According to r²SCAN+rVV10, CrNbSe5 in P21/m has an elastic constant C11 of 63.2 GPa, an elastic constant C12 of 31.5 GPa, an elastic constant C13 of 15.2 GPa, an elastic constant C22 of 115 GPa, an elastic constant C23 of 20.1 GPa and an elastic constant C33 of 96.1 GPa.

At the DFT (r2SCAN) level, Ta6WRh in I4/mmm shows a ΔH_f of -0.20 eV/atom.

At the r²SCAN+U+rVV10 level, K2Cu2MnCl6 in C2/m shows a max. atomic-sphere spin moment m_s of 4.47 μ_B.

According to DFT (r2SCAN), Ti6FeZn in I4/mmm has a Fe magnetic moment of -1.72 μ_B and a Zn magnetic moment of 0.04 μ_B.

At the r²SCAN+rVV10 shifted to the HSE06 gap level, triclinic CdAgNa₂Br₆ in P1 shows a 589 nm refractive index along an indicatrix axis inclined at 26° to a of 1.89, a RI at 589 nm (46° from the c axis) of 1.79 and a refractive index at 589 nm in a direction 35° from the b axis of 2.13.

At the DFT (r2SCAN) level, tetragonal RuFeCaAs₂ in I-4m2 shows a magnetic moment per atom of 0.00 μ_B/atom.

At the DFT (r2SCAN) level, tetragonal MgKCl₂F in P4/mmm shows an energy above the ground-state hull of 47 meV/atom, an E_coh per atom of 3.87 eV/atom and a theoretical density of 2.52 g/cm³.

According to DFT (r2SCAN), orthorhombic Ru₃Ti₂Ge in Cmmm has an interband ε_2 at 0.5 eV of 6.2, an interband ε_2 at 0.75 eV of 10, an interband ε_2 at 1 eV of 18, an interband ε_2 at 1.25 eV of 20, an interband ε_2 at 1.5 eV of 24 and an interband ε_2 at 2 eV of 28.

At the DFT (r2SCAN) level, cubic Mn₄ZnS₈ in F-43m shows an ω_p of 2.13 eV, a square root of the mean-square Fermi velocity of 3.10 ×10⁵ m/s, an electrical resistivity times electron MFP of 36.6 ×10⁻¹⁶ Ω m² and a degree of spin polarization of the current of 100 %.

According to DFT (r2SCAN), orthorhombic CoMn₅V₆ in Immm has a ρλ along the worst axis of 17.7 ×10⁻¹⁶ Ω m² and a degree of spin polarization of the current of -6 %.

According to DFT (r2SCAN), the 99Ru Mössbauer effect in monoclinic RuMg₂Si₂ in C2/m has a δ_IS (Ru, rel. to Ru metal) of -0.26 mm/s, a ruthenium nuclear quadrupole coupling e²Qq of -0.33 mm/s, a V_zz(Ru) of -4.22 ×10²¹ V/m² and a (V_xx − V_yy)/V_zz at the Ru site of 0.91.

According to r²SCAN+rVV10 shifted to the HSE06 gap, β-indium(III) iodate has a static refractive index n(0) of 2.03, a high-frequency dielectric constant ε_∞ of 4.11, a n at 589 nm of 2.08, a Δn(λ → ∞) of 0.075, a Δn(589 nm) of 0.086 and an Abbe value of 27.

At the DFT (r2SCAN) level, hexagonal AlPdHf in P-62m shows a V_zz(Hf) of 9.23 ×10²¹ V/m², a (V_xx − V_yy)/V_zz at the Hf site of 0.38, an absolute value of the nuclear quadrupole coupling constant of hafnium of 752 MHz, a Hf NQR frequency ν_NQR (highest line) of 159 MHz, a V_zz(Al) of 0.92 ×10²¹ V/m² and a (V_xx − V_yy)/V_zz at the Al site of 0.54.

According to r²SCAN+U, monoclinic MgV₃P₄O₁₄ in P2₁/c has a mean net atomic charge of Mg from Bader analysis of 1.81 e, a mean net atomic charge of V from Bader analysis of 1.58 e, a mean net atomic charge of P from Bader analysis of 3.88 e and a mean net atomic charge of O from Bader analysis of -1.58 e.

According to r²SCAN+rVV10, trigonal InYCaBr₆ in P-31c has a mean net atomic charge of Ca from Bader analysis of 1.56 e, a mean net atomic charge of Y from Bader analysis of 2.09 e, a mean net atomic charge of In from Bader analysis of 0.79 e and a mean net atomic charge of Br from Bader analysis of -0.74 e.

According to r²SCAN+U, triclinic Fe₂Pb₃F₁₂ in P-1 has a per-atom electron population of the occupied Pb(6s) states of 1.9, a Pb 6s-band center vs. VBM (occupied states) of -4.03 eV, a per-atom electron population of the occupied Pb(6p) states of 0.7, a Pb 6p-band center vs. VBM (occupied states) of -2.97 eV, a per-atom electron population of the occupied Fe(3d) states of 5.5 and a Fe 3d-band center vs. VBM (occupied states) of -5.46 eV.